formula; case; method; remark; result
amorphous In₃GaZn₂O₈ capped with amorphous Al₂O₃; "O vacancy with added NH (charge 0; 1.1 Å into the amorphous In3GaZn2O8 from the interface; nearest its centre are N at 0.5 Å, H at 0.5 Å and Ga at 2.1 Å) in a stack"; PBEsol on HSE06 geometries; "atoms' shifts narrowly missed their lab check; one small model of the interface"; "initial-state Ga 2p binding-energy shift caused by the defect (one atom 2.1 Å from the defect's centre) -0.09 eV; initial-state Zn 2p binding-energy shift caused by the defect (one atom 2.1 Å from the defect's centre) -0.20 eV; initial-state Al 2p binding-energy shift caused by the defect (one atom 2.2 Å from the defect's centre) -0.11 eV; initial-state O 1s binding-energy shift caused by the defect (one atom 2.6 Å from the defect's centre) 0.03 eV; initial-state O 1s binding-energy shift caused by the defect (one atom 2.8 Å from the defect's centre) -0.09 eV; initial-state O 1s binding-energy shift caused by the defect (one atom 2.9 Å from the defect's centre, the lower in value of 2 sorts there) -0.12 eV"
bilayer model 2 of a-SiO₂ on top of a-InGaZnO₄; "N on O's site with added H (charge +4; spin moment 2 μB; 2.6 Å into the amorphous InGaZnO4 from the interface; nearest its centre are O at 1.5 Å, H at 1.6 Å and N at 1.6 Å) in a stack"; PBEsol on HSE06 geometries; "atoms' shifts narrowly missed their lab check; one small model of the interface; includes a wider rearrangement of the stack"; "initial-state Ga 2p binding-energy shift caused by the defect (one atom 3.1 Å from the defect's centre) 0.87 eV; initial-state Zn 2p binding-energy shift caused by the defect (one atom 3.5 Å from the defect's centre) 1.16 eV; initial-state O 1s binding-energy shift caused by the defect (one atom 3.5 Å from the defect's centre) 0.50 eV; initial-state Zn 2p binding-energy shift caused by the defect (one atom 3.6 Å from the defect's centre) 0.26 eV; initial-state Ga 2p binding-energy shift caused by the defect (one atom 3.7 Å from the defect's centre, the lower in value of 2 sorts there) 0.28 eV; initial-state Ga 2p binding-energy shift caused by the defect (one atom 3.7 Å from the defect's centre, the higher in value of 2 sorts there) 0.84 eV"